- Ca3S4Sr (#65): r2SCAN+SOC SOC-induced split-off energy of the valence band 0.095 eV, SOC-induced valence-band spin splitting 0.00 meV, spin-splitting parameter α of the valence band 0.00 eV Å, conduction-band spin splitting Δc 0.00 meV, conduction band spin splitting parameter αc 0.00 eV Å
- In4Ni2SrY (#38): r2SCAN colour parameter L* 77, redness (a*) 1, CIE 1976 b* coordinate 1, C* value in CIELAB color space 2
- F4PdZn (#82): r2SCAN (remark: elastically unstable) C11 -17.6 GPa, C12 145 GPa, C13 21.6 GPa, C33 26.5 GPa, C44 5.7 GPa, C66 15.4 GPa
- Al2Cu4ScTi (#123): r2SCAN worst-axis ρ0λ 17.6 ×10⁻¹⁶ Ω m²